Formula & Case & Method & Remark & Result \\
\hline
dissociation of adsorbed Ti(CH$_{3}$)Cl$_{3}$ into adsorbed TiCl$_{3}$ and CH$_{3}$ on the Al-terminated Al$_{3}$Ti(110) surface precovered with 17.1 aluminum atoms per nm² & in-plane cell area 1.4 nm² & harmonic transition-state theory on optB88-vdW//rev-vdW-DF2 & the same calculation in rev-vdW-DF2 missed its lab check on clean surfaces' barriers; the path may rise further; only an estimate, as no saddle converged; may be too fast, as any rise to the separated fragments isn't counted & log10 k$_{fwd}$ (s⁻¹) at 200 °C 10.4; log10 k$_{fwd}$ (s⁻¹) at 300 °C 10.7; log10 k$_{fwd}$ (s⁻¹) at 400 °C 10.9; log10 of the reactive sticking probability at 300 °C -0.5 \\
ligand dissociation step on Ir(111) (SiH$_{3}$OC(CF$_{3}$)(CHC(CF$_{3}$)(O))* → hfac* + SiH$_{3}$*) & hfac: hexafluoroacetylacetonate & harmonic transition-state theory on r²SCAN+rVV10//rev-vdW-DF2 & the same calculation in rev-vdW-DF2 missed its lab check on barriers; the path may rise further; it probably has a faster way to split; only an estimate, as no saddle converged; further bonds break past the saddle & log10 k$_{fwd}$ (s⁻¹) at 200 °C 11.7; log10 k$_{fwd}$ (s⁻¹) at 300 °C 11.8; log10 k$_{fwd}$ (s⁻¹) at 400 °C 11.8; log10 of the backward rate constant in site⁻¹ s⁻¹ at 300 °C and unit coverages -9.6; log10 of the reactive sticking probability at 300 °C -3.4 \\